Calculated properties

r2SCAN meta-GGA run on orthorhombic TlAu3Cs2 in Pmma, orthorhombic finished: ωp = 1.19 eV, root mean square (RMS) electron velocity on the Fermi surface = 5.62 ×10⁵ m/s, ρλ = 211 ×10⁻¹⁶ Ω m², lowest free-carrier plasma energy = 0.77 eV, Drude plasma energy (maximum over directions) = 1.63 eV, ρλ product along the best axis = 124 ×10⁻¹⁶ Ω m²
r2SCAN meta-GGA run on tetragonal SnPd4Mn3 in I4/mmm, tetragonal finished: ωp = 3.45 eV, root mean square (RMS) electron velocity on the Fermi surface = 4.78 ×10⁵ m/s, ρλ = 21.6 ×10⁻¹⁶ Ω m², lowest free-carrier plasma energy = 3.03 eV, Drude plasma energy (maximum over directions) = 3.65 eV, ρλ product along the best axis = 19.5 ×10⁻¹⁶ Ω m²
r2SCAN meta-GGA run on cubic AgRuLa4 in F-43m, cubic finished: ωp = 1.24 eV, root mean square (RMS) electron velocity on the Fermi surface = 1.35 ×10⁵ m/s, ρλ = 46.2 ×10⁻¹⁶ Ω m²
r2SCAN+rVV10 run on monoclinic IrBiTe in P21/c, monoclinic finished: ωp = 1.65 eV, root mean square (RMS) electron velocity on the Fermi surface = 4.39 ×10⁵ m/s, ρλ = 84.7 ×10⁻¹⁶ Ω m², lowest free-carrier plasma energy = 1.42 eV, Drude plasma energy (maximum over directions) = 1.87 eV, ρλ product along the best axis = 67.3 ×10⁻¹⁶ Ω m²